Q: What does B3LYP-D4/C-PCM with 12 explicit outer waters give for aqueous-phase [Ga(C3H4N2)(OH)(H2O)4]2+ (octahedral, singlet, ligand bound by 1 ring N, protonated at ring N; ligand, in any protonation state: pyrazole)?
A: The ⟨r(Ga–N_ring)⟩ is 2.050 Å, the average Ga–OH bond length is 1.906 Å, the average Ga–OH₂ bond length is 2.045 Å, the number of solute–H···OH₂ hydrogen bonds to the outer waters is 10 and the number of hydrogen bonds donated to the solute by outer-shell water molecules is 4.

Task: estimate the B3LYP-D4/C-PCM with 12 explicit outer waters result for the aqueous species Ga(C2H4N4)(H2O)5³⁺ (octahedral, singlet, ligand bound by 1 ring N, protonated at ring N; ligand, in any protonation state: 3-amino-1,2,4-triazole).
Answer: ⟨r(Ga–N_ring)⟩ 2.035 Å, average Ga–OH₂ bond length 2.009 Å, number of solute–H···OH₂ hydrogen bonds to the outer waters 11 and number of hydrogen bonds donated to the solute by outer-shell water molecules 1

Task: estimate the B3LYP-D4/C-PCM with 12 explicit outer waters result for the aqueous species Ga(C7H6N2)(H2O)5³⁺ (octahedral, singlet, ligand bound by 1 ring N, protonated at ring N; ligand, in any protonation state: benzimidazole).
Answer: ⟨r(Ga–N_ring)⟩ 2.023 Å, average Ga–OH₂ bond length 2.013 Å, number of solute–H···OH₂ hydrogen bonds to the outer waters 10 and number of hydrogen bonds donated to the solute by outer-shell water molecules 1